Formula  Space group  Case  Method  Remark  Result
hexagonal Ca3As2P  P-62m  T/K = 600  r2SCAN+rVV10  -  κL along a in a single 100 nm grain 1.6 W/m-K; κL along b in a single 100 nm grain 1.6 W/m-K; c-axis lattice thermal conductivity of a single 100 nm grain 2.0 W/m-K
orthorhombic Zr2YF11  Ibam  -  r2SCAN meta-GGA  -  rms vibrational amplitude of F in the a direction at 298 K 0.113 Å; b-axis RMS displacement of F at 298 K 0.123 Å; u_rms,∥c(F, 298 K) 0.159 Å
orthorhombic SnMnCaO4  Imma  T/K = 300  r2SCAN+U  -  lattice thermal conductivity κL in the a direction 8.8 W/m-K; κ_lat (b axis) 6.0 W/m-K; κ_lat (c axis) 5.8 W/m-K
ZnGa2SiAs4  I-42m  holes  HSE06 + SOC  -  thermopower at room temperature for a doping level of 1e+18 cm⁻³ 433 μV K⁻¹; thermopower at room temperature for a doping level of 1e+19 cm⁻³ 248 μV K⁻¹; thermopower at room temperature for a doping level of 1e+20 cm⁻³ 106 μV K⁻¹; thermopower at room temperature for a doping level of 1e+21 cm⁻³ 39 μV K⁻¹
triclinic CaPF7  P-1  p-type transport  HSE06 + SOC  The holes are so heavy that they may hop rather than move in bands, which the calculation assumes  thermopower at 600 K for a doping level of 1e+18 cm⁻³ 860 μV K⁻¹; thermopower at 600 K for a doping level of 1e+19 cm⁻³ 661 μV K⁻¹; thermopower at 600 K for a doping level of 1e+20 cm⁻³ 462 μV K⁻¹; thermopower at 600 K for a doping level of 1e+21 cm⁻³ 260 μV K⁻¹
hexagonal Mg3Yb4H14  P-62m  -  r2SCAN meta-GGA  -  per cent change in a-axis length for a unit-cell volume change of 1 per cent 0.31; axial strain εc (%) at a volume strain of 1% 0.38
tetragonal MoMgSr2O6  -  -  r2SCAN meta-GGA  -  position of the strongest infrared absorption band 308 1/cm; IIR of the strongest band 3334 km/mol; sum of IR intensities 10674 km/mol; maximum polar-mode LO frequency ωLO 768 1/cm
Chevrel phase Mo6CeS8  -  T/K = 600  r2SCAN meta-GGA  -  phonon frequency below which 50% of the heat is carried 48 1/cm; phonon frequency below which 90% of the heat is carried 129 1/cm